Calculated properties

When yttrium copper silicide (Y3Cu4Si2) (space group P-62m) is calculated with DFT (r2SCAN), the field gradient Vzz (Y) is 4.61 ×10²¹ V/m², the field gradient's asymmetry (Y) is 0.76, the field gradient Vzz (Si) is -3.94 ×10²¹ V/m² and the field gradient's asymmetry (Si) is 0.00.

When lead oxide (PbO) (space group Aem2) is calculated with r2SCAN+rVV10, the field gradient Vzz (Pb) is -45.1 ×10²¹ V/m², the field gradient's asymmetry (Pb) is 0.18, the field gradient Vzz (O) is 2.15 ×10²¹ V/m², the field gradient's asymmetry (O) is 0.16, the quadrupole coupling size (O) is 1.33 MHz and the highest NQR line (O) is 0.398 MHz.